{"compound": "Zr₄C₂O", "space_group": "C2/m", "method": "r²SCAN", "optical reflectivity R at 450 nm [%]": 39, "optical reflectivity R at 550 nm [%]": 43, "optical reflectivity R at 633 nm [%]": 49, "optical reflectivity R at 650 nm [%]": 50}